Calculations on SrLaRu₂Sn₂ (P4mm) with r2SCAN+SOC yield a calculated band gap of 0.00 eV.
With PET-OMAD-S (machine-learned potential), we obtain for Ga₆PAs₅ (C222) an elastic Debye temperature of 319.6 K.
Calculations on Hf₂WIn (P4/mmm) with optB86b-vdW yield a volume of 19.8 Å³ per atom.
With DFT-PBEsol, we obtain for SrCoO6I (P312) (remark: doubtful) a hole mass (harmonic mean over directions) of 4.670 m_e.
With rev-vdW-DF2, we obtain for hexagonal HfB₂ a density of states within about 0.2 eV of the Fermi level of 0.099 states/eV per atom.
Calculations on Pb₃Sb₂S₄Te₂ (R3̄m) with rVV10 yield a calculated band gap of 0.21 eV.
With vdW-DF-cx, we obtain for SrMg₂F₆ (P3̄1m) (remark: without LO-TO splitting) a highest zone-center phonon frequency of 446 cm⁻¹.
With DFT-HSE06, we obtain for SrHgIn₂Ge (I4mm) (remark: doubtful) a density of states within about 0.2 eV of the Fermi level of 0.229 states/eV per atom.